* bare Cu(111), ordered monolayer of the phosphonic acid C6H7O3P (R-PO(OH)2 → RPO3* + H2, R = phenyl), 4.55 molecules per nm², 2 per cell: rev-vdW-DF2 (remark: this kind of calculation missed its lab check; such changes were mostly too negative) work function change upon coating -1.28 eV
* Co adatom on free-standing 1H-WSe2 monolayer with a WSe_3 vacancy cut from the upper face, one W removed with three of its Se neighbours: RPBE on r2SCAN+rVV10 geometries (remark: not checked against measurements; assumes that the spin changes freely; leaving the opening costs more) activation energy for passing through the sheet from above, starting from the landing site 0.04 eV
* HfZrO4 in Pc, vacancy–H defect pair (Va_Zr–H_i), polar orthorhombic phase, Hf and Zr in alternate (001) planes, charge -3, atom: O with 2 Hf at 2.06 to 2.09 Å and 1 Zr at 2.13 Å, 2.3 Å from the defect: r2SCAN ΔSCF (remark: such values missed their lab check) O 1s binding energy shift with respect to the corresponding site in the pristine bulk -1.22 eV, O 1s core-level shift with respect to the site-averaged pristine bulk value -0.99 eV, initial-state component of the oxygen 1s XPS chemical shift, referenced to the same crystallographic site in the defect-free host -1.16 eV, core-hole screening component of the oxygen 1s XPS chemical shift vs. the same crystallographic site in the defect-free crystal -0.06 eV
* oxygen interstitial close to the amorphous Al2O3/amorphous InGaZn4O7 interface, 2.5 Å into the amorphous InGaZn4O7 from interface 2, bonded to 3 In at charge 0, bonded to 3 In at charge -2, Fermi level at the VBM of amorphous InGaZn4O7, against O2 molecules: DFT-r2SCAN (remark: one site in one model; includes a wider rearrangement of the stack; not converged with the cell's size; not checked against measurements) defect formation energy in charge state -2 2.52 eV
* amorphous SiO2 with 4.1 OH/nm², (benzene)(1,3-cyclohexadiene)ruthenium adsorbed, 1.45 nm² of surface per supercell: optB88-vdW//r2SCAN+rVV10 (remark: not checked against measurements; one patch of a glass that a learned potential made; the slab has a lower form) molecular adsorption energy (negative if bound) -1.28 eV
* low-density non-crystalline InGaZnO4 (mass density 4.75 g/cm³), In atom (bonded to 5 O; 3.99 Å from the defect) at an O vacancy holding one H (charge +1; as H on metal; the missing O was bonded to 1 Ga and 3 Zn; nearest metals Ga at 1.7 Å, Zn at 2.0 Å, Zn at 2.3 Å, Zn at 2.6 Å and Ga at 3.8 Å): DFT-r2SCAN (remark: not checked against measurements; a learned potential made the glass; without the cell's charged background, about 0.2 eV higher per unit of positive charge; with the core hole its sign may differ) initial-state contribution to the In 1s binding energy shift from the average over In atoms in the defect-free film 0.00 eV, initial-state chemical shift of the In 1s XPS binding energy from the same atom's defect-free value 0.09 eV
* Co (0001), bare, HfCl4 adsorbed on a full inhibitor layer of (dimethylamino)trimethylsilane (bound by SiMe3(NMe2) → SiC5H14N* + ½ H2; 2.0 per nm²), 1.47 nm² of surface per supercell: r2SCAN+rVV10 (remark: not checked against measurements; it binds more strongly between the inhibitors) molecular adsorption energy (negative if bound) -0.63 eV
* the gas-phase ion-pair formation e⁻ + MoHF5 → MoF5⁺ + H⁻ + e⁻: r2SCAN-D4//ωB97X-D3(BJ) (remark: not checked against measurements) thermochemical onset at 0 K 10.39 eV
* amorphous Al2O3 with 7.2 OH/nm², WF6 adsorbed on a full inhibitor layer of acetic acid (bound by AcOH + OH* → C2H3O2* + H2O; 5.4 per nm²), less one molecule per cell,, 1.11 nm² of surface per supercell: transition-state theory on r2SCAN+rVV10 (remark: not checked against measurements; one patch of a glass that a learned potential made; the reference layer relaxed to a lower form; the slab has a lower form; with estimated vibrations) Arrhenius parameter Ea of molecular desorption at 400 °C 0.41 eV, log₁₀ of the Arrhenius prefactor for desorption of the intact molecule, in s⁻¹, at 400 °C 15.5, base-10 logarithm of the rate constant for desorption of the intact molecule in s⁻¹ at 250 °C 11.5, base-10 logarithm of the rate constant for desorption of the intact molecule in s⁻¹ at 400 °C 12.4, base-10 logarithm of the rate constant for desorption of the intact molecule in s⁻¹ at 550 °C 13.0
* the reaction Mo((CH3)3CN)2(N(CH3)2)2* + O* → Mo(CH3C(CH2)(CH3)N)((CH3)3CN)(N(CH3)2)2* + OH* on Mo(111): optB88-vdW//rev-vdW-DF2 (remark: the same calculation in rev-vdW-DF2 missed its lab check) activation barrier with respect to the separately adsorbed reactants 0.87 eV
* amorphous oxide with a metal composition of In:Ga:Zn = 1:3:2, In atom (neighbours O at 2.08, 2.11, 2.11, 2.14, 2.26 and 2.27 Å; nearest metal Ga at 3.08 Å; 5.13 Å from the defect) at an O vacancy holding one H (charge 0; as H on metal; the missing O was bonded to 1 In, 1 Ga and 1 Zn; nearest metals Zn at 1.8 Å, Ga at 1.8 Å, In at 2.5 Å, Ga at 3.1 Å and Zn at 3.2 Å): HSE06 on r2SCAN geometries (remark: a learned potential made the glass; this form is never the stable one in HSE06) s-projected atomic spin population (PAW sphere) 0.002 electrons, p component of the local spin magnetization in the PAW sphere 0.002 electrons, d contribution to the atomic spin moment inside the PAW sphere 0.001 electrons
* gas-phase dissociative electron attachment e⁻ + ZrCl2(NMe2) → ZrCl2 + NMe2⁻: B2GP-PLYP-D3(BJ)//ωB97X-D3(BJ) (remark: not checked against measurements) thermochemical onset at 0 K 3.77 eV
* In in place of one Si atom in the top plane of the Si-terminated MnP-type RhSi(011) surface, axes b < a < c: BEEF-vdW on rescaled rev-vdW-DF2 geometries (remark: the same calculation in rev-vdW-DF2 missed its lab check on pure metals) E_form(In_Si) with respect to InH3(g) − 3/2 H2(g) and solid Si -1.60 eV, E_seg (vs. equivalent site 4.2 Å deep, negative when this site is preferred) -1.69 eV
* inward diffusion of B at the Ru/Si-terminated CsCl-type RuSi(110) surface, B coverage 1.4 atoms/nm², from the most stable surface site to the most stable subsurface site up to 2.15 Å deep: BEEF-vdW + harmonic transition-state theory on rescaled rev-vdW-DF2 geometries and vibrations (remark: not checked against measurements) log₁₀ k (T = 200 °C, k in s⁻¹) 10.9, log₁₀ k (T = 300 °C, k in s⁻¹) 11.3, log₁₀ k (T = 400 °C, k in s⁻¹) 11.5
* atomic F adsorbed on Si-terminated TaSi2(10-12): r2SCAN+rVV10//rev-vdW-DF2 (remark: the same calculation in rev-vdW-DF2 missed its lab check on binding energies) G_ads (harmonic), 10 Pa, 200 °C -3.92 eV, G_ads (harmonic), 10 Pa, 300 °C -3.71 eV, G_ads (harmonic), 10 Pa, 400 °C -3.50 eV
* the bcc Mo(110) / 4 atomic planes of hcp Re(0001) / bcc Mo(110) junction, listed from the bottom up, matched at 14:15:14 surface cells, strained by up to 0.9%, each crystal's close-packed rows turned from the last one's by 11° then 11°: DFT-r2SCAN (remark: an idealized interface) net Bader charge of the lower Mo normalized to interface area 2.3 e/nm², net Bader charge per unit area of the Re -4.6 e/nm², top Mo net Bader charge per unit interface area 2.3 e/nm²
* 180° domain wall on (10-10) in wurtzite-type AlN containing a N vacancy, -2% in-plane (0001) biaxial strain, zigzag inversion domain wall IDB*, charge +1, wall coverage of one defect per 92 Å², sideways motion with the wall held flat: HSE06 on r2SCAN+rVV10 geometries (remark: not checked against measurements) domain-wall propagation barrier in the absence of the defect, at equal wall area 3.769 eV
* P2O5-SiO2 glass with an atomic ratio Si:P of 8:1 (model composition Si32P4O74), one HCl molecule, energetically preferred site in one glass model, centered 2.96 Å from the nearest atom of the unperturbed network, closest approach H–O at 1.76 Å: r2SCAN+rVV10 (remark: not checked against measurements; the glass is a bond-switching model; for the intact gas, which may also react with the glass) E_sol (vs. free gas, < 0 if bound) -0.52 eV, zero-point energy correction to the solution energy 0.06 eV
* the reaction CH2NH2* → CH2* + NH2* on Mo/Si-terminated tetragonal MoSi2(110): harmonic transition-state theory on rev-vdW-DF2 (remark: this method missed its lab check on barriers) lg(k_fwd/s⁻¹) at 200 °C 1.9, lg(k_fwd/s⁻¹) at 300 °C 4.0, lg(k_fwd/s⁻¹) at 400 °C 5.4, log₁₀(k_−1/s⁻¹), reverse step, per site with θ = 1 for each reacting adsorbate, T = 300 °C -3.0
* Te-substituted 3C-SiC (F-43m) at a doping level of 1.5×10²¹ atoms/cm³ (3.12% of Si lattice positions), regular array of uncharged dopant atoms, r2SCAN-optimized cell of the undoped host, site point group -43m, spin-orbit effects omitted: DFT-r2SCAN (remark: not checked against measurements; another form is close in energy, and other methods may prefer it) height of the Fermi level above the conduction band bottom 0.902 eV
* polar orthorhombic (Pca21) ZrO2 with Ti on 12.5% of the cation sites, (111) film at +2% biaxial strain, one quasi-random Zr28Ti4O64 cell: r2SCAN+rVV10 (remark: the polar phase is strongly distorted) mass density 5.719 g/cm³, ω_eff of the polar phonons 257 cm-1
* SiF3–CH3 + H3O⁺(aq) (Si–C acid hydrolysis, low-k OSG cluster model), extra explicit waters: 2, etchant: 1 M, mechanism: associative: LC-ωPBE-D3(BJ)/SMD//B3LYP-D4 (remark: this method missed its lab check; probably too high, as the hydronium must stay beside the bond) free energy of the pre-reaction complex with respect to the isolated reactants at 25 °C 37.8 kJ mol⁻¹, free energy of the adduct intermediate relative to the isolated reactants at 25 °C 70.7 kJ mol⁻¹, Gibbs energy of the second transition state relative to the separated reactants (Si-O forms, Si-C breaks and 2 H transfers, 25 °C) 182.4 kJ/mol, Gibbs energy ΔG of the post-reactive complex relative to the reactants at infinite separation (25 °C) -15.9 kJ mol⁻¹
* WC in P-6m2, H trapped at a vacancy of W, H adjacent to 1 C: DFT-r2SCAN (remark: not checked against measurements) ZPE-uncorrected E_bind(H_i–vacancy) with attraction taken as positive 0.89 eV, binding energy Eb between the vacancy and the H interstitial (zero-point vibrations included, positive if binding is favourable) 0.92 eV
* reaction Ti(CH3CH(CH3)O)2(NH2)* → Ti(CH3CH(CH3)O)2(NH)* + H* on N/Ti-terminated TiN(100): optB88-vdW//rev-vdW-DF2 (remark: the same calculation in rev-vdW-DF2 missed its lab check) forward barrier Ea,fwd, referenced to the adsorbed reactant 0.96 eV
* InSb in F-43m, in tension along [111], other stresses relaxed: DFT-r2SCAN ΔV/V0 at 15% tensile strain 10.4 %, ΔV/V0 at 17.5% tensile strain 12.8 %, ΔV/V0 at 18.8% tensile strain 14.1 %, ΔV/V0 at 20% tensile strain 15.6 %
* non-crystalline HfOF2, reaction Hf* + 4 F* + 2 SiCl4(g) → Hf vacancy + HfF2Cl2(g) + 2 SiFCl3(g) at a top Hf atom (originally bonded to 6 F), periodic surface cell, 1.39 nm² in area: ωB97M-V//r2SCAN+rVV10 (remark: r2SCAN+rVV10 missed its lab check on which materials etch; one site of one small amorphous model) energy of the overall reaction per atom removed 2.38 eV
* gaseous MoHCl, name: chlorohydridomolybdenum: binary-encounter-Bethe (BEB) theory on Hartree-Fock orbitals with an ωB97M-V threshold (remark: not checked against measurements; Hartree-Fock's electronic state may differ from DFT's) maximum total EI cross section 9.05 Å², electron energy at the peak of the ionisation cross section 67 eV
* the gas-phase dissociative electron attachment e⁻ + SeH(tBu) → Se(tBu) + H⁻: r2SCAN-D4//ωB97X-D3(BJ) (remark: not checked against measurements) thermochemical onset at 0 K 2.51 eV
* amorphous HfO2 on amorphous InGaZn4O7, mean line of the regular O atoms inside the amorphous HfO2 in a stack: PBEsol on HSE06 geometries (remark: one small model of the interface) standard deviation of the initial-state O 1s core-level shift across atoms 0.27 eV
* 0.25 ML O(hcp)/Ru(0001)-(2×2), C atom (in C6H5S; bonded to H and 2 C, and to O of the surface) of reacted PhSH (split into C6H5S (on O and Ru) and H (on Ru)), surface coverage 0.99 nm⁻²: PBEsol ΔSCF on r2SCAN+rVV10 geometries (remark: not checked against measurements; other products may be lower) core-level C 1s binding-energy shift (relative to C bonded to H and 2 C in gaseous PhSH, 1.39 and 1.40 Å from its heavy neighbours, after adding the adsorbate-free surface's work function) 0.62 eV
* gaseous Rh(C2H5)Cl2: ωB97X-D3(BJ) (remark: a ground state's spin is unsure) net dipole moment 6.08 D
* pair of neutral Ag atoms in vacuum, lowest state found, E(AB) − E(A) − E(B): scalar-relativistic LDA (remark: not checked against measurements) interatomic potential energy U(r) at r = 0.35 Å 8587.1 eV, interatomic potential energy U(r) at r = 0.4 Å 5896.9 eV, interatomic potential energy U(r) at r = 0.45 Å 4237.8 eV, interatomic potential energy U(r) at r = 0.5 Å 3142.5 eV, interatomic potential energy U(r) at r = 0.6 Å 1789.8 eV, interatomic potential energy U(r) at r = 0.7 Å 1018.2 eV